DFT results

r2SCAN molecular dynamics gives the recoil ejection of Hf from the surface of hydroxylated monoclinic HfO2(001), with 7.6 bridging OH per nm², then modified (OH replaced by F: 0.9 per nm²) (kick along the outward normal to the Hf atom, which has 5 Hf-O and 1 Hf-F bonds to the surface and lies 1.75 Å below the highest atom, 1.06 nm² cell at 0 K, one trajectory after a recoil of 17.22 eV, the departing fragment being the kicked atoms with any ligands that hung on them, less any that have broken away) (remark: may be off, as the trajectory didn't conserve energy well) a rise of the departing fragment at 135.95 fs of 3.51 Å, a rise of the departing fragment at 174.29 fs of 4.01 Å, a rise of the departing fragment at 211.62 fs of 4.50 Å and a rise of the departing fragment at 248.35 fs of 5.00 Å.
r2SCAN+rVV10 gives a single Cu adatom on bare C54-TiSi2(001) (remark: this method missed its lab check on barriers; the search for paths was incomplete; a lower site may have been missed; the adatom is metastable, as it's lower once it enters or rearranges the surface; it may sink or react before it hops; the thin slab distorts; the surface is metastable, as it has a lower form) an E$_{d}$ (hopping, easiest direction) of 1.162 eV.